DFT results

* F-43m ZnS(110)/F-43m SiGe(110) heterojunction, fit 2: r²SCAN+rVV10 (remark: this method missed its lab check) CBM of the film relative to the substrate 0.22 eV